r²SCAN gives TaVIr2O8 (Immm, #71) (+0.5% biaxial strain in the (001) plane) a largest Ir–ligand distance in the first coordination shell of 2.016 angstrom and a lattice strain Δd/d0 of the (001) planes of -0.199 %.

r²SCAN predicts that ReIr5 (Cmmm, #65) (-1.5% biaxial strain in the (001) plane) has a largest Ir–ligand distance in the first coordination shell of 2.777 angstrom and a lattice strain Δd/d0 of the (001) planes of 1.219 %.

PBEsol gives AuCd-type MoIr (-1% biaxial strain in the (001) plane) a largest Ir–ligand distance in the first coordination shell of 2.789 angstrom and a lattice strain Δd/d0 of the (001) planes of 0.637 %.

PBEsol gives Sr2IrCd (Cm, #8) (+0.75% biaxial strain in the (001) plane) a largest Ir–ligand distance in the first coordination shell of 2.667 angstrom and a lattice strain Δd/d0 of the (001) planes of -0.971 %.

r²SCAN gives Y2IrSi (Amm2, #38) (+1% uniaxial strain along [001]) a largest Ir–ligand distance in the first coordination shell of 2.465 angstrom and a mean lateral strain ε_lat of -0.347 %.

HSE06 predicts that CsRb2Ir3S6 (Cm) (+1% biaxial strain in the (001) plane) has a largest Ir–ligand distance in the first coordination shell of 2.434 angstrom and a lattice strain Δd/d0 of the (001) planes of -0.687 %.

r²SCAN gives MoIr5 (Cmmm, #65) (at 4 GPa) a largest Ir–ligand distance in the first coordination shell of 2.812 angstrom and a ΔV/V of -1.078 %.

r²SCAN predicts that B19 WIr has a largest Ir–ligand distance in the first coordination shell of 2.810 angstrom.

r²SCAN predicts that IrAl5 (Pmmm, #47) has a largest Ir–ligand distance in the first coordination shell of 2.862 angstrom.